Q: What does PET-MAD-S 1.6 (machine-learned potential) give for RbClF2 [R-3m, rhombohedral]?
A: The shear modulus (Hill average) is 12.53 GPa, the Young's modulus (Hill average) is 32.23 GPa, the elastic constant C11 is 33.92 GPa, the elastic constant C12 is 16.07 GPa, the elastic constant C13 is 16.20 GPa and the elastic constant C33 is 72.26 GPa.

Task: estimate the MACE-MPA-0 (machine-learned potential) result for Sn2CaBaO6 [Fm-3m, cubic].
Answer: shear modulus (Hill average) 85.25 GPa, Young's modulus (Hill average) 213.3 GPa, elastic constant C11 268.4 GPa, elastic constant C12 80.22 GPa, elastic constant C44 79.81 GPa and Poisson's ratio (Hill average) 0.251

Q: What does PET-OMAD-S (machine-learned potential) give for GaScY6N8 [R-3m, rhombohedral]?
A: The shear modulus (Hill average) is 89.75 GPa, the Young's modulus (Hill average) is 229.1 GPa, the elastic constant C11 is 304.4 GPa, the elastic constant C12 is 123.7 GPa, the elastic constant C13 is 88.99 GPa and the elastic constant C33 is 322.5 GPa.

Task: estimate the DFT (PBEsol) result for AlInCu2Se4 [P-3m1, trigonal].
Answer: shear modulus (Hill average) 12.09 GPa, Young's modulus (Hill average) 33.91 GPa, elastic constant C11 71.55 GPa, elastic constant C12 31.19 GPa and elastic constant C13 42.24 GPa